First-principles data

1. second transition state in the aqueous cleavage of the B-O bond of [B(OH)3-OSiH3]⁻ (a cluster model of borosilicate glass) by water, 3 further explicit waters, in pure water, dissociative path; at this point: B-O forms: B3LYP-D4/C-PCM B-O distance (bond to the leaving group) 3.761 Å, magnitude of the imaginary frequency 207 cm-1, B-O distance (forming bond) 1.879 Å, angle between the forming bond and the bond to the leaving group 38 degrees
2. amorphous InGaZnO4, over 5 cells of 105 atoms: r2SCAN+rVV10 (remark: a learned potential made the glass) density 6.11 g/cm³
3. the reaction 3 Mo(CO)6(g) + 2 Si2Cl6(g) → Mo3Si(s) + 3 SiCl4(g) + 18 CO(g): CCSD(T) with measured sublimation enthalpies and rev-vdW-DF2's formation energy of the solid reaction enthalpy at 298 K 5.99 eV
4. amorphous SiO<sub>2</sub> film surface with an areal OH density of 4.1/nm², reaction Ru(tmm)(CO)3 → Ru(tmm)(CO)2* + CO (Ru(tmm)(CO)3 = tricarbonyl(trimethylenemethane)ruthenium), slab cell with a surface area of 1.45 nm²: ωB97M-V//r2SCAN+rVV10 (remark: not checked against measurements; one patch of a glass that a learned potential made; the slab has a lower form) reaction energy (from the separated reactants to the adsorbed products) 0.56 eV, reaction energy (from the separated reactants to the separated products) 0.63 eV, desorption energy of the gaseous product 0.07 eV
5. a-Si<sub>3</sub>N<sub>4</sub>, reaction Si-N + NH3 → Si-NH2 + H-N of one molecule with one Si-N bond, representative scissile bond of 1.74 Å, attacked Si center 4-fold coordinated by N, departing N 3-fold by Si, angled 118° and 124° from that bond: PBE0-D3(BJ) on r2SCAN+rVV10 geometries (remark: not checked against measurements; a learned potential made the glass; other bonds change too) energy of the molecule beside the bond before it reacts (relative to the free gas and the empty glass) 1.31 eV
6. ordered In<sub>0.125</sub>Al<sub>0.875</sub>N (space group Cm, #8), arsenic interstitial defect, alloy with an ordered atomic arrangement: DD-RSH-CAM (remark: a lower state may be missing; this method missed its lab check) transition level above valence band (+3/+1) 2.07 eV, transition level below conduction band (+3/+1) 3.16 eV, transition level above valence band (+1/0) 2.60 eV, transition level below conduction band (+1/0) 2.62 eV
7. elementary step Al(C<sub>2</sub>H<sub>5</sub>)I* → AlI* + C<sub>2</sub>H<sub>5</sub>* on θ-CuAl<sub>2</sub>(001) with Al termination: RPBE//rev-vdW-DF2 activation barrier from the adsorbed reactant 0.60 eV
8. m-ZrO<sub>2</sub>(-111) hydroxylated with 4.5 bridging OH nm⁻², reaction O-H* + Ru(EtCp)2 → O-Ru(EtCp)* + EtCpH (Ru(EtCp)2 = bis(ethylcyclopentadienyl)ruthenium) at a full inhibitor layer of bis(dimethylamino)dimethylsilane (bound by SiMe2(NMe2)2 + H* → SiC4H12N* + C2H7N; 2.3 per nm²), 1.33 nm² periodic slab, gas held at 10 Pa: transition-state theory on rev-vdW-DF2//r2SCAN+rVV10 (remark: not checked against measurements; from a constrained structure, not a true saddle; the reference layer relaxed to a lower form; with estimated vibrations) log10 of the rate constant of the reaction from the adsorbed state in s⁻¹ (250 °C) -53.6
9. gas-phase silylation NiCp2 + SiH4 → Ni(SiH3)Cp + CpH: r2SCAN-D4//ωB97X-D3(BJ) (remark: not checked against measurements) reaction enthalpy at 298 K 149.4 kJ/mol
10. OH-terminated 4H-SiC(0001) (one OH per surface Si atom), O atom (in ClMoO2; bonded to Mo; accepting an H bond from O; one of 2 alike) of the adsorbed product of the step O-H* + MoO2Cl2 → O-MoO2Cl* + HCl, adsorbate coverage of 1.02 per nm²: r2SCAN+rVV10 (remark: an idealized termination; the product may have lower forms) bond length O-Mo 1.69 Å, hydrogen-bond length from H to its acceptor (accepted from O) 2.24 Å, height above the adsorbate-free surface's top heavy atom 2.3 Å
11. fcc Ir Σ5 (001) twist grain boundary containing Cl, replacing the most tightly squeezed iridium atom, one solute atom for every 0.74 nm²: r2SCAN meta-GGA (remark: this method missed its lab check) segregation energy from a substitutional site in bulk Ir (negative if bound) -0.03 eV
12. adsorbate-free Si(001)-(2x1), band of the Ge-H stretch of GeH bonded to three Si (one mode per cell) at the reacting site after the step GeH4(g) → GeH3* + H* (at neighbouring atoms of two dimers in one row (bare Ge and bare Ge)), A<sub>cell</sub> = 2.4 nm²: r2SCAN+rVV10 (remark: the product may have lower forms) harmonic wavenumber 2054 cm-1, anharmonic wavenumber (Morse estimate) 1974 cm-1, harmonic wavenumber with D in place of H 1462 cm-1
13. aqueous association reaction PbCl(H<sub>2</sub>O)<sub>3</sub>⁺ + Cl⁻ = PbCl<sub>2</sub>(H<sub>2</sub>O)⁰ + 2 H<sub>2</sub>O: r2SCAN-D4/SMD//B3LYP-D4 with no outer waters (remark: the same calculation in ωB97M-V/SMD missed its lab check; the method's mean absolute error on like measurements is 8.8 log units) log10 of the binding constant at 25 °C 9.2
14. the reaction Co(iPr-dad)2* → Co(CH3CH(CH3)NCHCHNC(CH3)CH3)(iPr-dad)* + H* on Al/Co-terminated CoAl(110), iPr-dad: 1,4-diisopropyl-1,4-diazabutadiene: harmonic transition-state theory on RPBE//rev-vdW-DF2 (remark: the program warned about an electronic state) log10 of the backward rate constant in s⁻¹ (300 °C, per site at unit coverages) -6.0, log10 of the reaction probability per collision from the gas (300 °C) -23.4
15. antipolar Pbca HfO<sub>2</sub> (001) slab in vacuum (6 cation layers), indexing cell 10.0 × 5.2 × 5.0 Å, biaxial strain: +3%, adsorbates: none: r2SCAN+rVV10 (remark: not checked against measurements) effective coordination number in cation layer 1 (counted from the surface, mean of both faces) 4.7, effective coordination number in cation layer 2 (counted from the surface, mean of both faces) 6.6, effective coordination number in cation layer 3 (counted from the surface, mean of both faces) 6.8
16. gas-phase reaction Ni(CO)3(N2) → Ni(CO)3 + N2: a collision-limit estimate on CCSD(T)//PBE0-D3(BJ) (remark: not checked against measurements; at the collision or kT/h limit) log10 of an upper bound on the high-pressure rate constant in s⁻¹ (300 °C) 13.1, log10 of an upper bound on the high-pressure rate constant in s⁻¹ (400 °C) 13.1
17. gas-phase dissociative electron attachment e⁻ + MeCN → CMe⁻ + N, parent molecule: acetonitrile: CCSD(T)//ωB97X-D3(BJ) (remark: not checked against measurements) thermochemical threshold energy at 0 K 8.63 eV
18. the reaction BHCl* → BH* + Cl* on Rh(211): harmonic transition-state theory on r2SCAN+rVV10//rev-vdW-DF2 (remark: the same calculation in rev-vdW-DF2 missed its lab check on barriers; the slab's lower magnetic state isn't used) log10 of the forward rate constant in s⁻¹ (200 °C) 10.0, log10 of the forward rate constant in s⁻¹ (300 °C) 10.4, log10 of the forward rate constant in s⁻¹ (400 °C) 10.7, log10 of the backward rate constant in s⁻¹ (300 °C, per site at unit coverages) 2.3
19. gas-phase ion-pair dissociation e⁻ + AlHBr<sub>2</sub> → AlHBr⁺ + Br⁻ + e⁻: r2SCAN-D4//ωB97X-D3(BJ) (remark: not checked against measurements) thermochemical threshold energy at 0 K 8.40 eV
20. clean (0001) surface of cobalt, inhibitor layer of aniline (bound by aniline → C6H6N* + ½ H2), slab cell with a surface area of 1.47 nm²: rev-vdW-DF2//r2SCAN+rVV10 (remark: r2SCAN+rVV10 missed its lab check on layers' densities and losses) saturation coverage (until sites run out or further molecules gain over 1.2 eV less than the first) 2.7 molecules per nm²
21. clean (110) surface of molybdenum, reaction [C6H17N2Si]* + Mo(PhEt)2 → [C6H17N2Si]Mo(PhEt)* + PhEt (Mo(PhEt)2 = bis(ethylbenzene)molybdenum) at a full inhibitor layer of bis(dimethylamino)dimethylsilane (bound by SiMe2(NMe2)2 → SiC6H17N2* + ½ H2; 2.0 per nm²), slab cell with a surface area of 1.54 nm²: r2SCAN+rVV10 (remark: not checked against measurements; a structure isn't fully relaxed) reaction energy (from the separated reactants to the separated products) 2.33 eV
22. SiH<sub>3</sub>CH<sub>3</sub> on Si/Ti-terminated Ti<sub>5</sub>Si<sub>3</sub>(0001): RPBE//rev-vdW-DF2 (remark: the same calculation in rev-vdW-DF2 missed its lab check; its magnetic state may differ from rev-vdW-DF2's; the program warned about an electronic state) adsorption energy (negative if bound) -1.66 eV, formation energy (against CH4(g), SiH4(g) and H2(g)) -1.34 eV
23. Rh vacancy on Si-terminated B20 RhSi(111), bulk-terminated, minimum-surface-energy termination: RPBE (remark: the same calculation in r2SCAN missed its lab check on pure metals' adatoms; a lower path may exist; this ideal face wouldn't be stable in equilibrium) migration barrier 1.86 eV, activation energy of diffusion, formation plus migration (stoichiometric crystal at 300 °C) 3.41 eV
24. AlAs (space group F-43m, #216): r2SCAN meta-GGA Bader charge of Al (on the site beside 4 As) 2.02 e, Bader charge of As (on the site beside 4 Al) -2.02 e